Calculations on SrCaAs2P4 (P1) with RPA@r²SCAN yield a ΔH_mix relative to CaAsP₂ (P1̄) and SrAsP₂ (P1̄) of 4.875 meV per atom.